ordered ScIn0.5Ga0.5O3 (R3, #146), neutral Vac_Sc center (site 1 of 2), 40-atom supercell, referenced to the pure elements | MACE-MPA-0 (machine-learned potential) | E_form 12.39 eV
ordered Sn0.25Si0.75C (P3m1, #156), neutral Vac_Si center (site 2 of 3), biaxially strained by -1.5% in the (0001) plane (ordered-cell indices), supercell of 32 atoms, chemical potentials of the pure elements | DFT-PBEsol | E_form 7.38 eV
TiNiCu (I4mm, #107), neutral Ti_Cu center, 27-atom supercell, referenced to the pure elements | DFT-PBE | E_form 1.48 eV
In2GaN3 (P3m1, #156), neutral Vac_N center (site 1 of 6), 36-atom supercell, referenced to the pure elements | SevenNet-0 (machine-learned potential) | E_form 1.04 eV